Simulation summary

At the HSE06 level, CsLuTe2 [P63/mmc] shows a theoretical smallest valence-to-conduction band separation at the same k-point of 2.68 eV.
At the HSE06 level, Tl2ZnSiSe4 [No. 82] shows a theoretical smallest valence-to-conduction band separation at the same k-point of 2.65 eV.